DFT results

Calculations on YTeF (P6_3/mmc, no. 194) with HSE yield a calculated energy band gap of 1.2 eV.
Calculations on In5C3P (P63mc) with HSE yield a calculated energy band gap of 0.0 eV.
In the lab, GaCuO2 (delafossite) shows an optical gap of 3.6 eV (direct absorption edge). With WC, we obtain for GaCuO2 (C2, no. 5) (remark: doubtful: a label or description may not fit the structure that was computed) a calculated energy band gap of 0.0 eV.
Calculations on C8H18N2Te4 (C2/m, no. 12) (+1.5% biaxial strain in (100), no Poisson relaxation) with TASK yield a calculated energy band gap of 1.4 eV.